1. Ga2SeS (space group P63mc), +2% axial strain along [1-100] at fixed cross-section: PBE+D3(BJ) mean distance to the nearest neighbour 2.415 Å, shortest distance from Ga to its first shell of neighbours 2.377 Å, longest distance from Ga to its first shell of neighbours 2.465 Å